DFT results

interstitial H in non-crystalline InGaZnO4, per-site values, averaged / r²SCAN (remark: a learned potential made the glass; not checked against measurements; the RPA puts such levels lower in energy) / depth of the (+1/-1) level below the conduction band edge with only the hydride included in charge state -1: -1.05 eV